We ran r2SCAN meta-GGA on Ti3SnN (Cmcm, no. 63) and found that its elastic Debye temperature is 453.2 K.